DFT results

formula, symmetry, method, theoretical band gap [eV]
FeZn, "I4/mmm, No. 139", r2SCAN, 0.00
NaLiSn2Se4, "Fmm2, No. 42", HSE06, 0.00
YPdPt4, "P-6m2, No. 187", r2SCAN, 0.00
TlCuOsBr6, "P312, No. 149", HSE06, 0.45
Pb3O2Br2, Pnma, HSE06, 3.17
baghdadite (Ca3ZrSi2O9), -, HSE06, 6.33
TiTa3Cr8, "P3m1, No. 156", r2SCAN, 0.00
BaCoF5, "C2/m, No. 12", r²SCAN+U, 2.42